Simulation summary

[r²SCAN+D3(BJ)-ATM] Ga3Al4As7 (space group Imm2), Te substituting for As (site 2 of 4), 1 in 14: calculated largest gap near EF = 1.674 eV, calculated energy gap between occupied and unoccupied states = 0.000 eV
[DD-r²SCANH] tetragonal Cl5Cs2OTa (space group I4mm), neutral vacant oxygen site (Va_{O}), periodic cell with 36 atoms (remark: doubtful): total magnetic moment per cell = 2 Bohr magnetons
[DFT (PBEsol)] Pd9NiSn2 (space group P4/mmm), Cd substituting for Pd (site 2 of 4), 11.1% Cd: c lattice constant = 12.14 Å, average nearest-neighbor distance at the 12-coordinate dopant site = 2.888 Å
[DFT (PBEsol)] trigonal Al3CN2Ti9 (space group P-3m1): cell volume per atom = 13.8 Å^3/atom
[r²SCAN+SOC] tetragonal Ba4In2Zn (space group I4/mmm), lead substitutional on indium (Pb_{In}), 1 out of 8 (remark: doubtful: it includes the strain energy of another functional's geometry): energy of substitution = -0.70 eV
[DFT (PBEsol)] rhombohedral AsHgSb (space group R3m), (11-20) slab, 3.9 Å thick film: mean nearest-neighbour distance = 2.677 Å, separation of the film's two opposite outermost atomic planes = 1.861 Å, closest atom–atom distance = 2.590 Å
[MACE-MPA-0 (machine-learned potential)] rhombohedral GeSi2Sn (space group R-3m), boron substitutional on silicon (B_{Si}) (next to 3 Ge and 1 Sn), 1 out of 16: energy of substitution = 1.47 eV
[DFT-LDA] monoclinic GeSi5 (space group Cc), boron substitutional on silicon (B_{Si}) (site 3 of 5), 1 out of 60 (remark: doubtful: it includes the strain energy of another functional's geometry): energy of substitution = 0.65 eV